Crystal & Space group & Case & Method & Remark & Defect formation energy [eV] \\
\hline
cubic Ti2MoPd & Fm-3m & neutral Mo antisite on the Pd site, pure-element reservoirs, 32-atom supercell & SevenNet-l3i5 (machine-learned potential) & - & 0.69 \\
tetragonal Au4In3Sb & I4/mmm & neutral vacant Au site (next to 4 In and 2 Sb), pure-element reservoirs, 32-atom supercell & r2SCAN+SOC & doubtful: it includes the strain energy of another functional's geometry & 0.39 \\
tetragonal WMoRh2 & I4/mmm & neutral Mo antisite on the W site, pure-element reservoirs, 32-atom supercell & PET-OMAD-S (machine-learned potential) & - & -0.05 \\
monoclinic Ga2AlP3 & Cm & neutral vacant P site (site 4 of 6), pure-element reservoirs, 36-atom supercell & SOGGA & doubtful: it includes the strain energy of another functional's geometry & 3.75 \\
triclinic CsBi2Br7 & P-1 & neutral vacant Br site (site 4 of 7), pure-element reservoirs, 40-atom supercell & r2SCAN+rVV10 & doubtful: it includes the strain energy of another functional's geometry & 2.79 \\
trigonal In5GaN5Sb & P3m1 & neutral vacant N site (site 2 of 5), pure-element reservoirs, 36-atom supercell & DFT (r2SCAN) & - & 1.85 \\
TaNi4Cu & F-43m & neutral Cu vacancy, 24-atom cell, from the pure elements & rev-vdW-DF2 & doubtful: it includes the strain energy of another functional's geometry & 1.87 \\
monoclinic HfTi3VN5 & Cm & neutral O interstitial defect, pure-element reservoirs, 30-atom supercell & r2SCAN+D3(BJ) & - & 1.22 \\
SrRuIrGa2 & I-4m2 & neutral Ru-on-Ir antisite, 25-atom cell, from the pure elements & r2SCAN+SOC & doubtful: it includes the strain energy of another functional's geometry & 1.07 \\
tetragonal La5GeSe4 & I4/m & neutral H interstitial defect, pure-element reservoirs, 30-atom supercell & PET-MAD-S 1.6 (machine-learned potential) & - & -0.16 \\
monoclinic MgLaCu2Si2 & C2/m & neutral vacant La site, pure-element reservoirs, 24-atom supercell & DFT (PBEsol) & doubtful: it relaxed to a cell whose proportions differ from the given one's by over 8% & 4.69 \\
trigonal La2Ag2SiSn & P3m1 & neutral N interstitial defect, pure-element reservoirs, 24-atom supercell & DFT (PBEsol) & - & -1.18 \\